Calculated properties

crystal	symmetry	case	method	net magnetic moment μ [μB/atom]
trigonal MnTiPSb	No. 156	at 2 GPa	rSCAN	0.79
YMnGa	P4/nmm	-	PW91	0.78